According to DFT-r2SCAN, Na<sub>2</sub>ThAs<sub>2</sub> (space group P-3m1) has a calculated density of 5.39 g/cm^3, a formation energy ΔE<sub>cp</sub> relative to the most competing phases of -34 meV/atom and an atomisation energy per atom of 3.82 eV per atom.
At the DFT-r2SCAN level, LaNi<sub>2</sub>B<sub>2</sub> (space group I4/mmm) shows a calculated density of 6.86 g/cm^3, a formation energy ΔE<sub>cp</sub> relative to the most competing phases of 96 meV/atom, an atomisation energy per atom of 5.52 eV per atom and a density of states at the Fermi level of 0.67 per eV per atom.
At the DFT-r2SCAN level, CaTaB4 (space group P6/mmm) shows a calculated density of 7.06 g/cm^3, a formation energy ΔE<sub>cp</sub> relative to the most competing phases of -9 meV/atom, an atomisation energy per atom of 6.40 eV per atom and a density of states at the Fermi level of 0.30 per eV per atom.
According to DFT-r2SCAN, AlRh<sub>2</sub>V<sub>3</sub>O<sub>12</sub> (space group C2/m) has a calculated density of 4.61 g/cm^3 and an atomisation energy per atom of 5.66 eV per atom.
At the DFT-r2SCAN level, ZrAs<sub>2</sub>O<sub>7</sub> (space group P2<sub>1</sub>/c) shows a calculated density of 3.60 g/cm^3, a formation energy ΔE<sub>cp</sub> relative to the most competing phases of -28 meV/atom and an atomisation energy per atom of 5.18 eV per atom.
According to BEEF-vdW, Hf<sub>2</sub>CoGa<sub>8</sub> (space group P4/mmm) has a calculated density of 8.72 g/cm^3 and a density of states at the Fermi level of 0.36 per eV per atom.
According to DFT-r2SCAN, Rb<sub>3</sub>MgH<sub>5</sub> (space group Immm) has a calculated density of 2.73 g/cm^3 and an atomisation energy per atom of 2.03 eV per atom.
At the DFT-r2SCAN level, ScHf<sub>2</sub>As<sub>3</sub>Se<sub>6</sub> (space group P-31m) shows a calculated density of 5.99 g/cm^3, an atomisation energy per atom of 4.53 eV per atom and a density of states at the Fermi level of 0.193 per eV per atom.
At the r²SCAN+D4 level, Zn2SiSb2I2 (space group P-4m2) shows a calculated density of 4.94 g/cm^3.
At the DFT-r2SCAN level, KNdTi<sub>2</sub>O<sub>6</sub> (space group P4/mmm) shows a calculated density of 4.10 g/cm^3 and a formation energy ΔE<sub>cp</sub> relative to the most competing phases of 65 meV/atom.
According to DFT-r2SCAN, Rb2Re3Se6 (space group C2/c) has a calculated density of 7.02 g/cm^3, a formation energy ΔE<sub>cp</sub> relative to the most competing phases of -89 meV/atom and an atomisation energy per atom of 4.37 eV per atom.
According to DFT-r2SCAN, CsLa2H2S2 (space group R-3m) has a calculated density of 4.50 g/cm^3, a formation energy ΔE<sub>cp</sub> relative to the most competing phases of 51 meV/atom, an atomisation energy per atom of 4.27 eV per atom and a density of states at the Fermi level of 0.18 per eV per atom.
At the DFT-r2SCAN level, YO(OH) (space group P21/m) shows a calculated density of 4.58 g/cm^3, a formation energy ΔE<sub>cp</sub> relative to the most competing phases of -25 meV/atom and an atomisation energy per atom of 5.90 eV per atom.
At the DFT-r2SCAN level, BeCN<sub>2</sub> (space group Pmc2<sub>1</sub>) shows a calculated density of 1.94 g/cm^3 and an atomisation energy per atom of 5.82 eV per atom.
According to DFT-r2SCAN, Y3SnC (space group Pm-3m) has a calculated density of 5.65 g/cm^3, a formation energy ΔE<sub>cp</sub> relative to the most competing phases of -31 meV/atom, an atomisation energy per atom of 5.43 eV per atom and a density of states at the Fermi level of 0.44 per eV per atom.
According to DFT-r2SCAN, Ni<sub>2</sub>SbTe<sub>2</sub> (space group P6<sub>3</sub>/mmc) has a calculated density of 7.55 g/cm^3, a formation energy ΔE<sub>cp</sub> relative to the most competing phases of -36 meV/atom, an atomisation energy per atom of 3.55 eV per atom and a density of states at the Fermi level of 0.44 per eV per atom.
At the DFT-r2SCAN level, LaIrIn (space group P-62m) shows a calculated density of 10.61 g/cm^3, a formation energy ΔE<sub>cp</sub> relative to the most competing phases of -17 meV/atom, an atomisation energy per atom of 5.25 eV per atom and a density of states at the Fermi level of 0.83 per eV per atom.
At the r²SCAN+rVV10 level, Ca<sub>4</sub>AsCl<sub>5</sub> (space group C2/m) shows a calculated density of 2.50 g/cm^3, a formation energy ΔE<sub>cp</sub> relative to the most competing phases of 21 meV/atom and an atomisation energy per atom of 4.32 eV per atom.
According to r²SCAN+rVV10, RhSbF8 (space group C2/m) has a calculated density of 4.17 g/cm^3, a formation energy ΔE<sub>cp</sub> relative to the most competing phases of 37 meV/atom and an atomisation energy per atom of 3.73 eV per atom.
According to DFT-r2SCAN, Rb4Bi5Te10 (space group R-3m) has a calculated density of 6.04 g/cm^3, a formation energy ΔE<sub>cp</sub> relative to the most competing phases of 42 meV/atom, an atomisation energy per atom of 2.56 eV per atom and a density of states at the Fermi level of 0.32 per eV per atom.
According to r²SCAN+rVV10, LiCuO<sub>2</sub> (space group C2/m) has a calculated density of 4.66 g/cm^3, a formation energy ΔE<sub>cp</sub> relative to the most competing phases of 30 meV/atom and an atomisation energy per atom of 4.15 eV per atom.
At the r²SCAN+rVV10 level, Cs<sub>4</sub>Sn<sub>2</sub>(O<sub>2</sub>)F<sub>10</sub> (space group C2/m) shows a calculated density of 4.21 g/cm^3, a formation energy ΔE<sub>cp</sub> relative to the most competing phases of 90 meV/atom and an atomisation energy per atom of 4.08 eV per atom.
At the DFT-r2SCAN level, Ni2BiSb (space group P-6m2) shows a calculated density of 10.23 g/cm^3, a formation energy ΔE<sub>cp</sub> relative to the most competing phases of 22 meV/atom, an atomisation energy per atom of 3.64 eV per atom and a density of states at the Fermi level of 0.52 per eV per atom.
At the DFT-r2SCAN level, Mg2CdF6 (space group P-31m) shows a calculated density of 4.16 g/cm^3, a formation energy ΔE<sub>cp</sub> relative to the most competing phases of 27 meV/atom and an atomisation energy per atom of 4.45 eV per atom.
At the r²SCAN+rVV10 level, Pt5AgP (space group P4/mmm) shows a calculated density of 17.24 g/cm^3, a formation energy ΔE<sub>cp</sub> relative to the most competing phases of 24 meV/atom, an atomisation energy per atom of 5.55 eV per atom and a density of states at the Fermi level of 0.72 per eV per atom.
At the DFT-r2SCAN level, tetragonal DyCu2Si2 (space group I4/mmm) shows a calculated density of 7.42 g/cm^3, a formation energy ΔE<sub>cp</sub> relative to the most competing phases of -121 meV/atom and a density of states at the Fermi level of 0.22 per eV per atom.
At the vdW-DF3-opt2 level, alpha-GeSe (space group Pnma) shows a calculated density of 5.41 g/cm^3 and a formation energy ΔE<sub>cp</sub> relative to the most competing phases of 10 meV/atom. When GeSe (Pnma) is measured, the density is 5.529 g/cm³ (orthorhombic).
According to DFT-r2SCAN, NiSbAs (space group Pbca) has a calculated density of 7.69 g/cm^3, a formation energy ΔE<sub>cp</sub> relative to the most competing phases of 10 meV/atom, an atomisation energy per atom of 3.58 eV per atom and a density of states at the Fermi level of 0.21 per eV per atom.
At the DFT-PBE level, K<sub>3</sub>Cu<sub>4</sub>Se<sub>4</sub> (space group P2/m) shows a calculated density of 4.18 g/cm^3, a formation energy ΔE<sub>cp</sub> relative to the most competing phases of -15 meV/atom, an atomisation energy per atom of 3.10 eV per atom and a density of states at the Fermi level of 0.19 per eV per atom.
According to DFT-r2SCAN, RaBaO<sub>2</sub> (space group R-3m) has a calculated density of 7.33 g/cm^3, a formation energy ΔE<sub>cp</sub> relative to the most competing phases of 5 meV/atom and an atomisation energy per atom of 4.93 eV per atom.
At the r²SCAN+rVV10 level, BaNiPb<sub>3</sub> (space group I4mm) shows a calculated density of 9.84 g/cm^3, a formation energy ΔE<sub>cp</sub> relative to the most competing phases of 20 meV/atom, an atomisation energy per atom of 3.67 eV per atom and a density of states at the Fermi level of 0.38 per eV per atom.
At the DFT-r2SCAN level, SnNbS<sub>2</sub> (space group P3m1) shows a calculated density of 5.39 g/cm^3, a formation energy ΔE<sub>cp</sub> relative to the most competing phases of 35 meV/atom, an atomisation energy per atom of 4.85 eV per atom and a density of states at the Fermi level of 0.41 per eV per atom. In the lab, SnNbS2 (P63/mmc) shows a density of 5.51 g/cm³ (X-ray density, X-ray powder diffraction).